At the r2SCAN+rVV10 with HSE06 band edges level, F on the Se site (F_Se) in CdHgSSe (space group R3m, no. 160) shows a trap level E_t − E_v (+/0) of 0.69 eV and a trap depth E_c − E_t (+/0) of 0.01 eV.
According to HSE06 hybrid DFT, Sb on the Sn site (Sb_Sn) in Ga4S7Sn (space group Pc, no. 7) (remark: further charges may be stable) has a trap level E_t − E_v (+/-) of 2.29 eV, a trap depth E_c − E_t (+/-) of 0.95 eV, a trap level E_t − E_v (-/3-) of 2.57 eV and a trap depth E_c − E_t (-/3-) of 0.67 eV.
At the r2SCAN meta-GGA level, Al-vacancy-assisted migration of Al-site La in AlN (q = -3) (remark: this method missed its lab check) shows a migration barrier in the (0 0 1) plane of 3.27 eV.
At the HSE06 hybrid DFT level, chalcopyrite CuInTe2 (101) (terminated by Cu over Te, from the bulk band edges) shows a valence band maximum below the vacuum level of 5.17 eV.
According to r2SCAN with HSE06 band edges, Al on the Ti site (Al_Ti) in Ruddlesden-Popper O4Sr2Ti (remark: further charges may be stable) has a trap level E_t − E_v (0/-) of 0.86 eV and a trap depth E_c − E_t (0/-) of 2.66 eV.
At the PBE0 level, a complex of Ca on the Zr site and Sc on the Zr site (Ca_Zr–Sc_Zr) in monoclinic O2Zr (space group P21/c, no. 14) (remark: the host may rearrange around Ca_Zr–Sc_Zr(0); the host may rearrange around Ca_Zr–Sc_Zr(-1)) shows a trap level E_t − E_v (0/-) of 1.37 eV.
According to r2SCAN on a learned potential's paths, F diffusion via vacancies in Bi2F2O9Rb2Se3 (space group Cm, no. 8) (ion charge: -1, path: the easiest) has a barrier height for migration of 0.48 eV.
According to r2SCAN meta-GGA, Zn-vacancy-assisted migration of Zn-site Cu in zinc-blende SZn (q = -3) (remark: The guest and the vacancy have formal charges of one sign, so they may repel, and be kept together only by the definition) has an E_m (3D) of 1.19 eV and an energy of the highest-lying transition state in which the impurity atom moves of 1.04 eV.
According to r2SCAN meta-GGA, a random substitutional alloy of Y6W0.25Te0.75O12 (space group R-3, no. 148) has a ΔH_f of -3.46 eV per atom.
According to HSE06 hybrid DFT, a random substitutional alloy of Sb2S0.312Se2.688 (space group Pnma, no. 62) has a calculated band gap E_g of 1.52 eV.
According to r2SCAN+rVV10, CdGe2Br6 (space group C2/m) has a calculated E_g (1L) of 2.96 eV and a calculated smallest direct gap of the isolated layer of 3.30 eV.
At the r2SCAN meta-GGA level, a complex of Al on the Si site and N on the O site (Al_Si–N_O) in hafnon (HfO4Si) shows a metastable trap level E_t − E_v (+/0) of 0.69 eV and a metastable trap level E_t − E_v (0/-) of 1.31 eV.